Computed values

1. Zr₂MoSe₃Te₃ in P3m1: r2SCAN+rVV10 electronic density of states near the Fermi level (within about 0.2 eV) 0.284 states/eV per atom
2. Ag₂Ge₃ in P6₃/mmc: optB88-vdW electronic density of states near the Fermi level (within about 0.2 eV) 0.446 states/eV per atom
3. Ti6CuGa2 in P-62m, on the lattice of Sc6CuGa2: MS1 electronic density of states near the Fermi level (within about 0.2 eV) 1.466 states/eV per atom
4. ZnNiAs in P4/nmm: HSE06 electronic density of states near the Fermi level (within about 0.2 eV) 0.281 states/eV per atom